Computed values

Formula; Symmetry; Case; Method; Remark; Result
La3BiAs2; #71; -; MS1; -; density of states N(E) averaged over approximately EF ± 0.2 eV 0.108 states/eV per atom
In5N2AsSb2; #8; -; HSE06; -; density of states N(E) averaged over approximately EF ± 0.2 eV 0.101 states/eV per atom
InGa3As2Sb2; #160; -; PBEsol; -; density of states N(E) averaged over approximately EF ± 0.2 eV 0.034 states/eV per atom
SrCaBr2; #166; -; LDA; -; "density of states N(E) averaged over approximately EF ± 0.2 eV 0.613 states/eV per atom; average electron speed at the Fermi level 3.467 10⁵ m/s"
LaIrGa3; #107; -; N12; -; density of states N(E) averaged over approximately EF ± 0.2 eV 0.575 states/eV per atom
Co2PbGe2; #164; -; BLYP; -; density of states N(E) averaged over approximately EF ± 0.2 eV 0.874 states/eV per atom
WMoPt2; #65; -; HSE06; -; "density of states N(E) averaged over approximately EF ± 0.2 eV 0.610 states/eV per atom; average electron speed at the Fermi level 4.308 10⁵ m/s"
BaMgZn2Al2; #164; -; r2SCAN; -; "density of states N(E) averaged over approximately EF ± 0.2 eV 0.424 states/eV per atom; free-carrier plasma energy averaged over all directions 4.389 eV; Drude ħω_p (ab-plane component) 4.673 eV; intraband plasma frequency ωp (E ∥ c) 3.760 eV; mean ρ0 × λ over crystal directions 16.65 10⁻¹⁶ Ω m²; bulk resistivity × MFP, basal plane 15.21 10⁻¹⁶ Ω m²"
Co3Ag3O4; R-3m; -; LDA; not the ground state; "density of states N(E) averaged over approximately EF ± 0.2 eV 1.502 states/eV per atom; spin polarisation in the vicinity of the Fermi level -48.40 %; maximum local spin moment 1.919 μB"
ZrTiAu; I4mm; -; PBEsol; doubtful: the average over energy may be far from the value at the Fermi level itself, and can even change the other way; density of states N(E) averaged over approximately EF ± 0.2 eV 0.629 states/eV per atom
LuYRu2Si2; #99; -; optB86b-vdW; -; density of states N(E) averaged over approximately EF ± 0.2 eV 0.624 states/eV per atom
SnGe3; #160; +0.5% biaxial strain in the (0001) plane; r2SCAN; -; "density of states N(E) averaged over approximately EF ± 0.2 eV 0.042 states/eV per atom; strain energy Es 0.405 meV atom⁻¹; average in-plane stress (tensile positive) 0.697 GPa"
TiMo2S4Se2; P-3m1; -; LDA; -; density of states N(E) averaged over approximately EF ± 0.2 eV 0.463 states/eV per atom
YTi2Ga4; I4/mmm; -; vdW-DF3-opt2; doubtful: the average over energy may be far from the value at the Fermi level itself, and can even change the other way; density of states N(E) averaged over approximately EF ± 0.2 eV 0.783 states/eV per atom
Zr2SSe2Te; #8; -1.5% uniaxial strain along [010], other dimensions held; rev-vdW-DF2; -; "density of states N(E) averaged over approximately EF ± 0.2 eV 0.144 states/eV per atom; strain energy Es 1.935 meV atom⁻¹; axial stress under uniaxial loading (tensile positive) -1.446 GPa"
Pd2B; #12; on the lattice of Ni2B; WC; -; density of states N(E) averaged over approximately EF ± 0.2 eV 0.229 states/eV per atom
niobium disilicide (NbSi2); #63; -; HSE06; -; density of states N(E) averaged over approximately EF ± 0.2 eV 0.307 states/eV per atom
Ni4AuSn3; #123; -; HSE06; -; density of states N(E) averaged over approximately EF ± 0.2 eV 0.292 states/eV per atom
HfTiSe2Te2; Pm; -; rVV10; -; "density of states N(E) averaged over approximately EF ± 0.2 eV 0.328 states/eV per atom; arithmetic mean of the Voigt and Reuss shear moduli 19.47 GPa; Young's modulus (Voigt–Reuss–Hill average) 48.67 GPa; isotropic Poisson ratio (VRH) 0.250"
ZrPd2In; Fm-3m; -; MS2; -; "density of states N(E) averaged over approximately EF ± 0.2 eV 0.659 states/eV per atom; average electron speed at the Fermi level 4.034 10⁵ m/s"
Ta3Zr5; #123; -; PBEsol; -; density of states N(E) averaged over approximately EF ± 0.2 eV 1.657 states/eV per atom
TiAg3S4; #215; on the lattice of TiAg3Se4; mBEEF; -; density of states N(E) averaged over approximately EF ± 0.2 eV 0.628 states/eV per atom
LaSc3S4; #221; +0.75% biaxial strain in the (001) plane; HSE12; -; "density of states N(E) averaged over approximately EF ± 0.2 eV 0.441 states/eV per atom; strain energy Es 1.803 meV atom⁻¹; average in-plane stress (tensile positive) 1.881 GPa"
SrIrSn; #129; -; BEEF-vdW; -; density of states N(E) averaged over approximately EF ± 0.2 eV 0.586 states/eV per atom
RhPtSi; #216; -; LDA; -; "density of states N(E) averaged over approximately EF ± 0.2 eV 0.312 states/eV per atom; average electron speed at the Fermi level 9.296 10⁵ m/s; arithmetic mean of the Voigt and Reuss shear moduli 89.48 GPa; Young's modulus (Voigt–Reuss–Hill average) 239.9 GPa; elastic tensor component C11 462.1 GPa; elastic tensor component C12 144.8 GPa"
SrMgPdGe2; #119; +4.5% shear strain between [100] and [001]; SCAN; -; density of states N(E) averaged over approximately EF ± 0.2 eV 0.319 states/eV per atom
MAX-phase Ti2GaN; -; -; MS2; -; density of states N(E) averaged over approximately EF ± 0.2 eV 0.395 states/eV per atom
HfPtPd2; #123; -; WC; -; "density of states N(E) averaged over approximately EF ± 0.2 eV 0.203 states/eV per atom; average electron speed at the Fermi level 3.221 10⁵ m/s"
CuSnSb2; #65; -; HISS; -; density of states N(E) averaged over approximately EF ± 0.2 eV 0.420 states/eV per atom
B2 VRu; #221; -1% biaxial strain in the (111) plane; HISS; -; "density of states N(E) averaged over approximately EF ± 0.2 eV 0.922 states/eV per atom; average electron speed at the Fermi level 4.895 10⁵ m/s; strain energy Es -8.496 meV atom⁻¹; average in-plane stress (tensile positive) 0.166 GPa"
Sc2NiAg; #123; -; r2SCAN; -; "density of states N(E) averaged over approximately EF ± 0.2 eV 0.721 states/eV per atom; average electron speed at the Fermi level 4.736 10⁵ m/s; free-carrier plasma energy averaged over all directions 5.585 eV; Drude ħω_p (ab-plane component) 5.591 eV; intraband plasma frequency ωp (E ∥ c) 5.571 eV; mean ρ0 × λ over crystal directions 8.801 10⁻¹⁶ Ω m²"
LaPdAl; #187; on the lattice of LaPdGa; r2SCAN; -; "density of states N(E) averaged over approximately EF ± 0.2 eV 0.789 states/eV per atom; average electron speed at the Fermi level 4.572 10⁵ m/s; free-carrier plasma energy averaged over all directions 4.688 eV; Drude ħω_p (ab-plane component) 4.886 eV; intraband plasma frequency ωp (E ∥ c) 4.266 eV; mean ρ0 × λ over crystal directions 11.70 10⁻¹⁶ Ω m²"